Computed values

Calculations on orthorhombic Cd4 Hg1 S4 Se1 (Imm2, #44) with r²SCAN+SOC (remark: doubtful: it includes the strain energy of another functional's geometry) yield an enthalpy of formation of -0.70 eV atom⁻¹.

Calculations on Ti6Bi2N (P-3m1) with HISS yield a N(E) within ~0.2 eV of EF of 0.537 states/eV per atom.

With SevenNet-l3i5 (machine-learned potential), we obtain for tetragonal Ga1 In2 Mg1 (I-4m2, #119) a lowest zone-center optical phonon frequency (negative if imaginary) of 44.93 cm⁻¹.

With EAM (force field), we obtain for monoclinic Fe5 Ni1 (C2/m, #12) (remark: not the ground state) a V/N of 11.2 Å³/atom.